Calculated properties

r2SCAN ΔSCF on r2SCAN+rVV10 geometries predicts that an F atom (bonded to La of the surface; accepting 2 H bonds from O) of reacted ClF3 (split into ClF2 (on La) and F (on La)) on La2O3(0001) (hexagonal, hydroxylated, 10.0 OH/nm²) (adsorbed at an areal density of 0.83/nm²) (remark: not checked against measurements; one of several forms of this termination; the surface is metastable, as it has a lower form; other products may be lower) has an initial-state contribution to the F 1s core-level shift relative to F bonded to Cl in gaseous ClF3, a mean over 3 such atoms of -4.15 eV.

HISS gives a H–Ti defect pair (H_{i}–Ti_{Hf}) in m-hafnium dioxide (total magnetic moment 1 μB for q = -2 and 2 μB for q = -3) (remark: the pair isn't bound at some charges; such values missed their lab check) a vertical defect-to-conduction-band transition energy, initial charge -3 of 1.63 eV.

RPBE at r2SCAN's lattice predicts that a Ti–Si defect pair (Ti_{Si}–Si_{C}) in 4H-carborundum (4H polytype, charge 0, C3v symmetry, atom: the defect's Si, with 3 Si and 1 Ti as neighbours) has an Einstein frequency along the stiffest axis (all other atoms fixed) of 466 cm-1.

PBE0-D3(BJ)//ωB97X-D3(BJ) predicts that the gas-phase dissociative electron attachment e⁻ + VCl3(NEt2) → VCl3 + NEt2⁻ (remark: not checked against measurements) has a thermochemical threshold at 0 K of 2.09 eV.

DD-r2SCAN predicts that Cu incorporated on the Zr sublattice in m-zirconium oxide (total magnetic moment 0 μB for q = -1 and 1 μB for q = -2) (remark: the spin is unsure; such values missed their lab check) has a reorganisation energy λ for q = -1, starting at the q = -2 equilibrium geometry of 1.13 eV, a Huang–Rhys S of the final charge state -1 after a vertical transition at the geometry of charge state -2 of 23, a 1D effective phonon energy ħΩ, charge -1, -1/-2 CCD of 44 meV, a reorganisation energy λ for q = -2, starting at the q = -1 equilibrium geometry of 1.20 eV, a Huang–Rhys S of the final charge state -2 after a vertical transition at the geometry of charge state -1 of 26 and a 1D effective phonon energy ħΩ, charge -2, -1/-2 CCD of 41 meV.

DD-r2SCAN + one-dimensional multiphonon theory with HSE06 coupling gives Rh incorporated on the Hf sublattice in hafnium zirconate (HfZrO4) (Pc, monoclinic) (total spin moment of 0 μB in the -3 charge state and 1 μB in the -4 charge state, with a metastable structure in the -3 charge state) (remark: it has rearranged away from the named sites; a lower electronic state was found; one charge is never the lowest (negative U); the repulsion is overstated; such values missed their lab check badly, and real capture can be far faster) an electron trapping cross-section at 300 K, direct multiphonon mechanism, trap charge -3 before capture of 2e-20 cm².

LAK on r2SCAN geometries predicts that an O atom (neighbours Ga at 1.85 Å (which has 4 O), Ga at 1.90 Å (3 O), In at 2.14 Å (6 O); 2.48 Å from the defect) at an O vacancy with one H 2.3 Å away (charge 0; as H on metal; the missing O was bonded to 1 In and 2 Ga; the metals nearest to the vacant site are Ga at 1.7 Å, Ga at 2.0 Å, In at 2.2 Å, Zn at 3.1 Å and Ga at 3.2 Å) in In-Ga-Zn oxide (amorphous, 1:4:1 metal atomic ratio) (remark: not checked against measurements; a learned potential made the glass; this form is never the stable one in HSE06) has an isotropic component of the ¹⁷O hyperfine tensor of -33.1 MHz, a principal ¹⁷O hyperfine coupling constant of smallest magnitude of -25.2 MHz, a ¹⁷O hyperfine coupling A_yy (intermediate-magnitude principal value) of -25.3 MHz and a principal ¹⁷O HFCC (largest in magnitude) of -48.9 MHz.

r2SCAN+rVV10 gives a loss peak (mostly the O-H stretch of hydrogen-bonded OH bonded to Si; the lower in wavenumber of 2 such) in the infrared difference spectrum (after less before, reacting groups only, field normal to the surface, 20 cm-1 line width) of the step Sn-O-H* + HfCl4 → Sn-O-HfCl3* + HCl (earlier: SnCl4 binds at O-H and loses Cl as HCl, then H2O replaces the grafted group's Cl with OH, releasing HCl (three times)) on α-cristobalite SiO2(101) with 4.9 single silanols per nm² (1.6 nm² cell) (remark: not checked against measurements; the product may have lower forms) a decrease in IR intensity per cell (single-line equivalent, matched by peak height) of 130 km/mol.

r2SCAN meta-GGA predicts that a Si–Li defect pair (Si_{Al}–Li_{Al}) in aluminium nitride (AlN) (lowest formation energy configuration for each q) (remark: not checked against measurements) has a lowest principal elastic dipole moment at charge 0 (positive sign: defect expands the lattice) of -4.4 eV, a second-largest principal component of the elastic dipole tensor for charge state 0 (positive if the defect expands the lattice) of 0.3 eV and a highest principal component of the elastic dipole tensor, P_max (charge state 0, positive for expansion of the host) of 2.1 eV.

r2SCAN meta-GGA gives AlAs (F-43m) at 6.25% C occupancy of the Al site (1.4×10²¹ C atoms per cm³) (periodic arrangement of neutral dopant atoms, cell size and shape as in the undoped r2SCAN bulk) (remark: not checked against measurements) an average linear lattice expansion if the cell were free to relax of -0.907 %, a relative change in lattice parameter per unit dopant concentration of -6.64 Å3 and a calculated bandgap shift caused solely by the dopants' lattice strain of -0.041 eV.

HSE06 hybrid DFT gives interstitial O near the interface of monoclinic HfO2(001) on amorphous SiO2 (5.2 Å into the amorphous SiO2 from interface 2, bonded to 1 O + 2 Si at charge +1, bonded to 2 Si at charge -2) (remark: one site in one model; a metastable level; this method missed its lab check; includes rebonding) a configuration coordinate displacement ΔQ for the 0/-1 transition of 16.6 amu^½ Å.

rev-vdW-DF2 predicts that CH3CH2I on C2H5-precovered Ru(0001) (4.9 C2H5/nm²) (slab area 1.02 × 10⁻¹⁴ cm² per cell) (remark: this method missed its lab check on clean surfaces; the layer has a lower arrangement that the search missed; the search may have missed a lower arrangement of the layer) has a ΔE_ads (negative for stable adsorption) of -0.84 eV and a shift in adsorption energy vs. the clean surface (positive if weaker) of 0.59 eV.

harmonic transition-state theory on optB88-vdW//rev-vdW-DF2 predicts that the reaction Mo((CH3)3CN)2Cl2* + B* → Mo((CH3)3CN)2Cl* + BCl* on Mo(110) precovered with 24.0 B per nm² (1.75 nm² cell) (remark: the same calculation in rev-vdW-DF2 missed its lab check on clean surfaces' barriers; an adsorbed state may be short-lived; the barrier may be far too high, as the path may not begin at the reactant's lowest pose; the search may have missed a lower arrangement of the layer; may be too fast, as any rise to the separated fragments isn't counted) has a base-10 logarithm of the per-site forward rate constant in s⁻¹ at 200 °C and unit coverages of -14.7, a base-10 logarithm of the per-site forward rate constant in s⁻¹ at 300 °C and unit coverages of -9.3 and a base-10 logarithm of the per-site forward rate constant in s⁻¹ at 400 °C and unit coverages of -5.5.

r2SCAN meta-GGA gives an O atom (neighbours Zn at 1.93 Å (which has 4 O), In at 2.16 Å (6 O), In at 2.21 Å (5 O), In at 2.23 Å (5 O); 2.73 Å from the defect) at an O vacancy holding one H (charge +1; as H on metal; the missing O was bonded to 2 In and 2 Zn; nearest metals Zn at 1.9 Å, In at 2.1 Å, Zn at 2.6 Å, In at 3.0 Å and In at 3.6 Å) in amorphous In-Zn oxide (In:Zn = 1:1) (remark: not checked against measurements; a learned potential made the glass; without the cell's charged background, about 0.2 eV higher per unit of positive charge; with the core hole its sign may differ) an initial-state O 1s core-level binding energy shift relative to the O average in the defect-free film of 0.36 eV and an initial-state ΔBE(O 1s) vs. the same atom without the defect of 0.18 eV.

rev-vdW-DF2 gives the transition state for diffusion of F into the Ni/Si-terminated NiSi(010) surface (axes b < a < c, the most weakly bound atom of an adsorbed layer of 5.2 F atoms/nm² (3 per cell), with the others left on the surface, between its most stable site on the surface and that up to 2.15 Å deep) (remark: rough, as the saddle is mainly a motion of other atoms; the saddle leads to a state with a displaced host atom) a vibrational wavenumber of F in the frozen host (lower of two modes normal to the path) of 149 cm-1 and a F vibrational frequency (higher of two transverse modes, frozen lattice) of 453 cm-1.

r2SCAN+rVV10//rev-vdW-DF2 predicts that the reaction Mo((CH3)3CN)2(N(CH3)2)2(g) + 3 SiH2I2(g) → MoSi2(s) + 2 (CH3)3CNH2(g) + 2 CH3NCH2(g) + SiI2(g) + 4 HI(g) (remark: this method missed its lab check, putting depositions too far uphill) has an electronic energy of reaction of 3.40 eV, a Gibbs free energy change at 200 °C for gaseous reactants and products each at 1 bar of -0.05 eV, a Gibbs free energy change at 300 °C for gaseous reactants and products each at 1 bar of -0.73 eV and a Gibbs free energy change at 400 °C for gaseous reactants and products each at 1 bar of -1.40 eV.